* α-cristobalite SiO2(101) with 4.9 single silanols per nm², band of the umbrella of CH3 bonded to C (2 modes per cell) at the reacting site after the step O-H* + Hf(MeCp)2Me(OMe) → O-Hf(MeCp)2(OMe)* + CH4, 1.6 nm² cell: PBEsol (remark: such values missed their lab check in r2SCAN+rVV10; the product may have lower forms) harmonic wavenumber (intensity-weighted mean) 1348 cm-1
* Si(110) covered with hydrogen except at the reacting site, band of the bend of SiH bonded to three Si (6 modes per cell) at the reacting site after the step SiHCl3(g) → SiHCl2* + Cl* (at two bonded surface atoms (bare Si and bare Si)), cell area 1.3 nm²: r2SCAN+rVV10 (remark: the product may have lower forms) harmonic wavenumber (intensity-weighted mean) 629 cm-1, harmonic wavenumber with D in place of H 466 cm-1
* hydroxylated (1̄11) surface of monoclinic HfO₂ with 2.3 terminal OH/nm² and 2.3 bridging OH/nm², band of the bend of OH bonded to two Hf (the highest in wavenumber of 4 such; one mode per cell) at the reacting site after the step O-H* + SiMe3(NMe2) → O-SiMe3* + HNMe2, cell area 1.3 nm²: rev-vdW-DF2 (remark: such values missed their lab check in r2SCAN+rVV10; the product may have lower forms) harmonic wavenumber 1049 cm-1